Calculated properties

| Crystal | System | Method | Remark | Thermodynamic energy threshold E_thr at 0 K [eV] |
|---|---|---|---|---|
| gas-phase dissociative ionization e⁻ + GaMe(PH3) → GaMe⁺ + PH3 + 2 e⁻ | - | B2GP-PLYP-D3(BJ)//ωB97X-D3(BJ) | not checked against measurements | 7.91 |
| gas-phase reaction e + RhBr(CO) → Rh(CO) + Br⁺ + 2e | - | B2GP-PLYP-D3(BJ)//ωB97X-D3(BJ) | not checked against measurements | 14.33 |
| gas-phase dissociative electron attachment e⁻ + InCpCl2 → InCl2 + Cp⁻ | - | PBE0-D3(BJ)//ωB97X-D3(BJ) | not checked against measurements | 0.40 |
| gas-phase EI fragmentation InFCl + e⁻ → [InF]⁺ + Cl + 2e⁻ | - | B2GP-PLYP-D3(BJ)//ωB97X-D3(BJ) | not checked against measurements | 11.69 |
| gas-phase ion-pair formation e⁻ + HfCl(NMe2) → Hf(NMe2)⁺ + Cl⁻ + e⁻ | - | PBE0-D3(BJ)//ωB97X-D3(BJ) | not checked against measurements; the spin-orbit correction may lower a closed shell slightly too much | 7.55 |
| gas-phase reaction e + SbCl2 → SbCl + Cl⁺ + 2e | - | r2SCAN-D4//ωB97X-D3(BJ) | not checked against measurements | 16.30 |
| the gas-phase ion-pair formation e⁻ + CO(OH)2 → C(OH)2⁺ + O⁻ + e⁻ | parent molecule: carbonic acid | B2GP-PLYP-D3(BJ)//ωB97X-D3(BJ) | not checked against measurements | 14.22 |
| gas-phase dissociative ionization e⁻ + SnCl3(OtBu) → SnCl2(OtBu) + Cl⁺ + 2 e⁻ | - | r2SCAN-D4//ωB97X-D3(BJ) | not checked against measurements | 16.53 |
| dissociative electron attachment to gas-phase AlH2(OH2) giving AlH(OH2)⁻ (a weakly bound complex of fragments) + H | - | r2SCAN-D4//ωB97X-D3(BJ) | not checked against measurements | 2.12 |
| gas-phase ion-pair formation e⁻ + TaCl4(dmae) → TaCl3(dmae)⁺ + Cl⁻ + e⁻ | dmae: 2-dimethylaminoethoxo | B2GP-PLYP-D3(BJ)//ωB97X-D3(BJ) | not checked against measurements | 6.44 |
| the gas-phase ion-pair formation e⁻ + AlF2Br → AlF2⁺ + Br⁻ + e⁻ | - | ωB97M-V//ωB97X-D3(BJ) | not checked against measurements | 9.61 |
| the gas-phase dissociative ionization e⁻ + MgCp → Mg⁺ + Cp + 2 e⁻ | - | CCSD(T)//ωB97X-D3(BJ) | not checked against measurements | 9.61 |